DFT results

Hf₂ZrSe₄Te₂ (#8), 2D form, 2 layers / TASK (remark: doubtful) / ionization potential: 5.1 eV
BaZn₂Bi₂ (#164), (10-11) surface, 3.6 Å film / optPBE-vdW / ionization potential: 4.0 eV